Calculations on an In atom (in C2H6In; bonded to 2 C, and to 2 P of the surface) of the adsorbed product of the step InMe3 → InMe2* + Me* on bare, unpassivated (110) InP (coverage 0.68 per nm²) with PBEsol ΔSCF on r2SCAN+rVV10 geometries (remark: not checked against measurements; the product may have lower forms) yield a ΔCEBE(In 3d5/2) relative to In bonded to 3 C in gas-phase InMe3 of -1.23 eV.
Calculations on a surface In atom (bonded to 4 O, and to 2 F of the adsorbate; 1.0 Å below the adsorbate-free surface's top heavy atom) beside reacted MoF6 (split into F5MoO (with O from the slab, on In) and F (on In)) on In$_2$O$_3$(111) (bixbyite, clean surface) (coverage 0.56 per nm²) with HSE06 ΔSCF on r2SCAN+rVV10 geometries (remark: its lab check passed, but had no case like this; other products may be lower) yield an In 3d5/2 chemical shift referenced to the substrate's own In 3d5/2 line of 0.46 eV.